Computed values

[r2SCAN+U, with faces that a learned potential relaxed and DFT didn't] monoclinic potassium nickel oxide KNiO2 (space group C2/m, no. 12): nanoparticle formation energy ΔEf at a size of 5 nm, using slab models relaxed only with a machine-learned interatomic potential = -1.182 eV/atom
[r2SCAN, with faces that a learned potential relaxed and DFT didn't] tetragonal praseodymium cobalt ruthenium silicide Pr2CoRu3Si4 (space group P-4m2, no. 115): nanoparticle formation energy ΔEf at a size of 5 nm, using slab models relaxed only with a machine-learned interatomic potential = -0.562 eV/atom
[r2SCAN, with faces that a learned potential relaxed and DFT didn't] orthorhombic K3PO4 (space group Pnma, no. 62): nanoparticle formation energy ΔEf at a size of 5 nm, using slab models relaxed only with a machine-learned interatomic potential = -2.332 eV/atom
[r2SCAN+U, with faces that a learned potential relaxed and DFT didn't] rhombohedral lanthanum tungsten oxide La6W7O30 (space group R-3, no. 148): nanoparticle formation energy ΔEf at a size of 5 nm, using slab models relaxed only with a machine-learned interatomic potential = -2.829 eV/atom
[r2SCAN, with faces that a learned potential relaxed and DFT didn't] cubic titanium tantalum carbide Ti3TaC4 (space group Pm-3m, no. 221): nanoparticle formation energy ΔEf at a size of 5 nm, using slab models relaxed only with a machine-learned interatomic potential = -0.758 eV/atom
[PBEsol, with faces that a learned potential relaxed and DFT didn't] Bi2Mg4O9 (space group P-3c1): nanoparticle formation energy ΔEf at a size of 5 nm, using slab models relaxed only with a machine-learned interatomic potential = -1.780 eV/atom
[r2SCAN, with faces that a learned potential relaxed and DFT didn't] orthorhombic scandium germanide Sc13Ge16 (space group Cmcm, no. 63): nanoparticle formation energy ΔEf at a size of 5 nm, using slab models relaxed only with a machine-learned interatomic potential = -0.598 eV/atom
[r2SCAN, with faces that a learned potential relaxed and DFT didn't] cubic scandium aluminum oxide Sc3Al5O12 (space group Ia-3d, no. 230): nanoparticle formation energy ΔEf at a size of 5 nm, using slab models relaxed only with a machine-learned interatomic potential = -3.333 eV/atom